Simulation summary

free-standing (011) slab of polar orthorhombic (Pca21) ZrO2 with 8 cation layers, polar axis c, with 3 × (O replaced by 2 F) on each face per 38 Å² cell / LDA on r2SCAN+rVV10 geometries (remark: not checked against measurements; includes the effect of the field from its faces' net charge) / excess energy per surface area (mean of both faces, relative to the crystal and free HF and H2O at 0 K): -0.900 J/m² / energy relative to the bulk monoclinic (P21/c) phase and free HF and H2O at 0 K: -225.4 meV per cation